DFT results

Calculations on intermetallic Pt3Cu2Hg3 in P4mm, #99 (+0.5% equibiaxial strain in (001)) with PBEsol yield a lattice parameter a of 4.079 angstrom, a unit-cell edge length c of 7.816 angstrom, a ρ of 16.78 g/cc, a ⟨dNN⟩ of 2.718 angstrom, a shortest Hg–X distance (X in the first shell) of 2.801 angstrom and a maximum first-shell Hg–neighbour separation r_max of 3.124 angstrom.